DFT results

Compound; Symmetry; Functional; Result
barium nickel pyrophosphate (BaNiP2O7); P21/c; r2SCAN+U; theoretical direct band gap 3.81 eV
CsThCuPo3; Cmcm; HSE; "theoretical direct band gap 1.53 eV; theoretical fundamental gap including spin–orbit effects 0.84 eV"
Zn4GeS6; I-42d; HSE; "theoretical direct band gap 3.24 eV; theoretical fundamental gap including spin–orbit effects 3.22 eV; mass density 3.81 g cm⁻³; formation energy with respect to competing phases 18 meV atom⁻¹"
LiSr4BiTe3; P4/nmm; HSE; "theoretical direct band gap 0.82 eV; theoretical fundamental gap including spin–orbit effects 0.18 eV"